Calculated properties

| formula | space group | functional | result | experiment |
|---|---|---|---|---|
| SrCa2Al9 | R-3m | DFT (r2SCAN) | real part of the dielectric function at 633 nm -12; imaginary permittivity ε″ at 633 nm 25 | - |
| Ruddlesden-Popper Ca₄Mn₃O₁₀ | - | r²SCAN+U | C11 275 GPa; C12 113 GPa; C13 135 GPa; C22 269 GPa; C23 111 GPa; C33 293 GPa | - |
| orthorhombic K₂BC₃N₃ | Fdd2 | DFT (r2SCAN) | mean K Bader volume 20.9 Å3; mean B Bader volume 6.7 Å3; mean C Bader volume 15.0 Å3; mean N Bader volume 21.8 Å3 | - |
| Zr3Pt | Cmcm | DFT (r2SCAN) | imaginary part of the interband dielectric function at 3 eV 16; imaginary part of the interband dielectric function at 5 eV 10 | - |
| orthorhombic Sr₂NiRhSn₄ | Amm2 | DFT (r2SCAN) | per-atom electron population of the occupied Sn(5p) states 3.0; Sn 5p-band center vs. EF (occupied states) -2.85 eV | - |
| tetragonal Dy₄Si₂O₇S₃ | I4₁/amd | DFT (r2SCAN) | average Bader charge of Dy 2.15 e; average Bader charge of Si 3.32 e; average Bader charge of O -1.61 e; average Bader charge of S -1.32 e | - |
| tetragonal MgZrP | P4/nmm | DFT (r2SCAN) | per-atom electron population of the occupied Zr(4d) states 3.4; Zr 4d-band center vs. EF (occupied states) -1.88 eV; per-atom electron population of the occupied P(3p) states 4.3; P 3p-band center vs. EF (occupied states) -3.54 eV | - |
| full-Heusler Ni₂ZrSn | - | DFT (r2SCAN) | calculated VBM–CBM gap 0.00 eV | band gap 0 eV (Heusler, a metal, no gap) |